Cl6 Cs1 Li1 Ru1 [#149] by r2SCAN+rVV10 -> hole effective mass m_h* in the (001) plane 8.6 m0, hole effective mass along [001] 28 m0
Be2 Cs1 F8 Ga1 [#166] by DFT-r2SCAN -> hole effective mass m_h* in the (001) plane 6.2 m0, hole effective mass along [001] 5.1 m0
Cs1 Cu1 P1 S4 [#140] by r2SCAN+rVV10 -> hole effective mass m_h* in the (001) plane 5.9 m0, hole effective mass along [001] 3.8 m0
Br10 Co1 Er6 [#2] by r2SCAN+rVV10 -> hole effective mass along [001] 0.59 m0, effective hole mass along a direction 8° from the a axis 4.5 m0, m_h* normal to the ac plane 10 m0
CsICl2 [R-3m] by r2SCAN+rVV10 -> hole effective mass m_h* in the (001) plane 2.2 m0, hole effective mass along [001] 0.94 m0
Sr5H(PO4)3 apatite by DFT-r2SCAN -> hole effective mass m_h* in the (001) plane 13 m0, hole effective mass along [001] 1.7 m0
Ca1 F5 Sc1 [#15] by DFT-r2SCAN -> hole mass 5° off the bc-plane normal 5.0 m0, m*_h,b 6.8 m0, hole band mass in a direction inclined at 5° to [001] 22 m0
Be1 Ce1 N4 Sc2 [#63] by DFT-r2SCAN -> hole effective mass along [001] 0.26 m0, m*_h,b 0.80 m0, hole eff. mass (a direction) 0.90 m0
Br1 F7 Rb2 [#15] by DFT-r2SCAN -> m*_h,b 21 m0
Na1 O4 Rb1 Zn3 [#8] by DFT-r2SCAN -> m*_h,b 1.2 m0, effective hole mass along a direction 14° from the a axis 12 m0, hole mass 14° off the ab-plane normal 28 m0
CaCO3-IIIb by DFT-r2SCAN -> m*_h (9° off [1−1−1]) 1.4 m0, m*_h (6° off [01−1]) 3.7 m0, m*_h (14° off [111]) 35 m0
Br6 K1 Na1 U1 [#163] by r2SCAN+U -> hole effective mass m_h* in the (001) plane 16 m0
Co1 O3 Si1 [#61] by r2SCAN+U -> hole eff. mass (a direction) 14 m0, hole effective mass along [001] 36 m0
Br1 O8 Pa1 S2 [#164] by DFT-r2SCAN -> hole effective mass m_h* in the (001) plane 7.5 m0, hole effective mass along [001] 40 m0
La3 O7 Pu1 [#63] by DFT-r2SCAN -> hole effective mass along [001] 3.5 m0, m*_h,b 7.1 m0, hole eff. mass (a direction) 14 m0
Ag1 Al1 Mg2 Te4 [#121] by r2SCAN+rVV10 -> hole effective mass m_h* in the (001) plane 1.0 m0, hole effective mass along [001] 0.84 m0
RbNaZn2P2 [P-3m1] by DFT-r2SCAN -> hole effective mass m_h* in the (001) plane 0.31 m0, hole effective mass along [001] 9.6 m0
Ca6 Co1 N5 [#193] by DFT-r2SCAN -> hole effective mass m_h* in the (001) plane 2.8 m0, hole effective mass along [001] 14 m0
Sr2CdZnO2Se2 [P3m1] by DFT-r2SCAN -> hole effective mass m_h* in the (001) plane 0.71 m0, hole effective mass along [001] 31 m0
C16H20N2O [#5] by r2SCAN+rVV10 -> m*_h,b 16 m0
Cr1 Ga1 Ni1 O4 [#74] by r2SCAN+U -> hole eff. mass (a direction) 1.1 m0, m*_h,b 5.3 m0, hole effective mass along [001] 14 m0
Cl6 Cs1 Mg1 Mo1 [#149] by r2SCAN+U+rVV10 -> hole effective mass m_h* in the (001) plane 9.1 m0, hole effective mass along [001] 13 m0
Cr1 Rb1 S2 [#166] by DFT-r2SCAN -> hole effective mass m_h* in the (001) plane 1.8 m0, hole effective mass along [001] 3.9 m0
H6 Hf1 K2 [#189] by DFT-r2SCAN -> hole effective mass m_h* in the (001) plane 3.3 m0, hole effective mass along [001] 3.2 m0